hexagonal ScMoSnN (P6₃mc) by WC -> DOS within ~0.2 eV of E_F 0.322 states/eV per atom
tetragonal RhNiZn₂ (P4/mmm) by vdW-DF3-opt2 -> DOS within ~0.2 eV of E_F 0.337 states/eV per atom, average Fermi velocity 5.366 10⁵ m/s
Pb2Fe2OS2F2 (I4/mmm), at 4 GPa by r²SCAN -> DOS within ~0.2 eV of E_F 0.225 states/eV per atom, largest on-site spin moment 3.396 μB
monoclinic YNi₃ZnAl (P2/m), on the lattice of CaNi3ZnAl by DFT-LDA -> DOS within ~0.2 eV of E_F 0.697 states/eV per atom